First-principles data

Compound	Space group	System	Functional	Remark	Result
C4H5BrN2O	No. 2	-3% biaxial strain in the (001) plane	HSE06+BSE	-	electron–hole binding energy of the lowest direct excitonic state 1.534 eV; energy of the lowest optically active exciton 3.883 eV; refractive index n at 589 nm with electron-hole interaction 1.834
scheelite-type lutetium orthovanadate	-	-	HSE06+BSE	doubtful	electron–hole binding energy of the lowest direct excitonic state 0.998 eV; energy of the lowest optically active exciton 3.520 eV